Computed values

tetragonal Sc₄GeS₃ in I4/mmm by isotropic Eliashberg theory in r²SCAN -> superconducting critical temperature Tc (isotropic Migdal–Eliashberg, r2SCAN, with any spin–orbit coupling correction) 0.0 K
orthorhombic Ti₂AlGe₃ in Amm2 by isotropic Eliashberg theory in r²SCAN -> superconducting critical temperature Tc (isotropic Migdal–Eliashberg, r2SCAN, with any spin–orbit coupling correction) 0.0 K
Hf3TiC4 in R-3m, spin-orbit: if heavy by Eliashberg theory (on r²SCAN's linear response, with PBEsol's spin-orbit correction) -> superconducting critical temperature Tc (isotropic Migdal–Eliashberg, r2SCAN, with any spin–orbit coupling correction) 0.0 K, superconducting transition temperature from anisotropic Eliashberg theory in r2SCAN, including any correction for spin-orbit coupling 0.0 K, λe-ph 0.20, ωln 40.1 meV, Sommerfeld coefficient γ (r2SCAN, SOC-corrected where applicable) 2.50 mJ/(mol K²), product λ⟨ω²⟩ of EPC constant and mean square phonon frequency in r2SCAN, with any SOC correction 523 meV²
monoclinic Zr₂Ti₃Si₄ in P2₁/c by isotropic Eliashberg theory in r²SCAN -> superconducting critical temperature Tc (isotropic Migdal–Eliashberg, r2SCAN, with any spin–orbit coupling correction) 0.0 K
tetragonal ScHf₂Sn in P4/mmm, spin-orbit: if heavy by Eliashberg theory (on r²SCAN's linear response, with PBEsol's spin-orbit correction) -> superconducting critical temperature Tc (isotropic Migdal–Eliashberg, r2SCAN, with any spin–orbit coupling correction) 2.3 K, superconducting transition temperature from anisotropic Eliashberg theory in r2SCAN, including any correction for spin-orbit coupling 2.7 K, λe-ph 0.63, ωln 11.5 meV, Sommerfeld coefficient γ (r2SCAN, SOC-corrected where applicable) 18.44 mJ/(mol K²), intrinsic London penetration depth from r²SCAN, with any correction for spin-orbit coupling 63 nm
tetragonal Y₂MgGe₂ in P4/mbm by isotropic Eliashberg theory in r²SCAN -> superconducting critical temperature Tc (isotropic Migdal–Eliashberg, r2SCAN, with any spin–orbit coupling correction) 0.0 K
tetragonal Sc₄NiIr₂ in I4/mmm, spin-orbit: if heavy by Eliashberg theory (on r²SCAN's linear response, with PBEsol's spin-orbit correction) -> superconducting critical temperature Tc (isotropic Migdal–Eliashberg, r2SCAN, with any spin–orbit coupling correction) 0.0 K, superconducting transition temperature from anisotropic Eliashberg theory in r2SCAN, including any correction for spin-orbit coupling 0.0 K, λe-ph 0.27, ωln 17.0 meV, Sommerfeld coefficient γ (r2SCAN, SOC-corrected where applicable) 14.26 mJ/(mol K²), product λ⟨ω²⟩ of EPC constant and mean square phonon frequency in r2SCAN, with any SOC correction 117 meV²
A15 Mo₃Ge by isotropic Eliashberg theory in r²SCAN -> superconducting critical temperature Tc (isotropic Migdal–Eliashberg, r2SCAN, with any spin–orbit coupling correction) 1.4 K